First-principles data

CaAl₂Te₄ (P4/nbm), +1% biaxial strain in the (001) plane, other dimensions held by r²SCAN+D4 → mean electronic relative permittivity 6.828, long-wavelength refractive index (mean over directions) 2.613
Hg₂Pd₃ (C2/m), on the lattice of Hg2Ag3 by DFT (PBEsol) → density of states within about 0.2 eV of the Fermi level 0.470 states/eV per atom